DFT results

Calculations on Hf2SSe2Te [Pm, No. 6] with rev-vdW-DF2 (remark: doubtful) yield a N(E) within ~0.2 eV of E_F of 0.087 states/eV per atom. With PBEsol, we obtain for the (110) surface of Ti [Fm-3m] (10.0 Å film) a N(E) within ~0.2 eV of E_F of 1.646 states/eV per atom. With LDA, we obtain for the (010) surface of orthorhombic PtSi [Pnma] (5.4 Å film) a N(E) within ~0.2 eV of E_F of 0.379 states/eV per atom. Calculations on a (0 1 0) slab of Pt2GeSi [P21/m, No. 11] (5.5 Å slab) with rSCAN yield a N(E) within ~0.2 eV of E_F of 0.449 states/eV per atom. With PBE, we obtain for a (0 1 0) slab of TiTaAl4 [Amm2, No. 38] (5.9 Å slab) a N(E) within ~0.2 eV of E_F of 0.723 states/eV per atom. With PBE, we obtain for In2PSb [R3m] (remark: doubtful) a N(E) within ~0.2 eV of E_F of 0.047 states/eV per atom. With PBE+D3(BJ), we obtain for a 2D sheet of HfZrSe2Te2 [Cm, No. 8] (1 ML) a N(E) within ~0.2 eV of E_F of 0.209 states/eV per atom. With PBEsol, we obtain for a (1 1 0) slab of ScAg2Al [Fm-3m, No. 225] (6.9 Å slab) a N(E) within ~0.2 eV of E_F of 0.528 states/eV per atom. With vdW-DF2, we obtain for a (10-10) slab of ZrV2N3 [P-3m1, No. 164] (7.8 Å slab) a N(E) within ~0.2 eV of E_F of 0.582 states/eV per atom. Calculations on a sheet of TiSSe [P3m1] (2 layers) with LDA yield a N(E) within ~0.2 eV of E_F of 0.262 states/eV per atom. With r2SCAN, we obtain for a (0 1 0) slab of Sn2Si2Ge3C [Cm, No. 8] (9.7 Å slab) a N(E) within ~0.2 eV of E_F of 0.272 states/eV per atom. With PBE, we obtain for a (0 1 0) slab of Pb2Si [Imm2, No. 44] (13.9 Å slab) (remark: doubtful: the cells may differ in a second way, such as a distortion that only some of them made, so their differences needn't come from the stated change) a N(E) within ~0.2 eV of E_F of 0.324 states/eV per atom. With PBEsol, we obtain for a (0 1 0) slab of MgSb2 [P21/m, No. 11] (4.0 Å slab) a N(E) within ~0.2 eV of E_F of 0.452 states/eV per atom. Calculations on L10 PdPt [P4/mmm] with LDA (VWN) yield a N(E) within ~0.2 eV of E_F of 1.924 states/eV per atom and an average v_F of 3.244 10⁵ m/s. With PBEsol, we obtain for the (0001) surface of omega-Zr [P6/mmm] (8.3 Å film) a N(E) within ~0.2 eV of E_F of 1.370 states/eV per atom. With AM05, we obtain for the (001) surface of bcc Fe [Im-3m] (5.6 Å film) a N(E) within ~0.2 eV of E_F of 1.470 states/eV per atom, a spin polarization near E_F of -63.61 % and a largest local magnetic moment (spin contribution) of 3.034 μ_B.